DFT results

[r2SCAN+rVV10] SrY2Se3 (space group P-3m1): wavelength of the reflectance dip = 440 nm, reflectance at the dip minimum = 6 %
[r2SCAN] BaMg2Zn (space group Cmcm): ε″ (interband, 3 eV) = 6.3, ε″ (interband, 5 eV) = 2.6
[r2SCAN] Sr2Rh3PdAs4 (space group P-4m2): ε″ (interband, 3 eV) = 5.9, ε″ (interband, 5 eV) = 7.3
[r2SCAN] VRu4Ga3 (space group I4/mmm): volume-normalised absorption cross-section of a small spherical particle in water over 400–700 nm = 8.9 μm²/μm³, volume-normalised absorption cross-section of a small spherical particle in water over 700–1350 nm = 4.0 μm²/μm³